Simulation summary

Crystal, Symmetry, Case, Functional, Density of states within about 0.2 eV of the Fermi level [states/eV per atom]
Ir3Si, -, "film, in (101) orientation,, approximately 11 Å thick", DFT-PBEsol, 0.784
GaFe5Ti4, P4/mmm, -, r2SCAN+rVV10, 0.298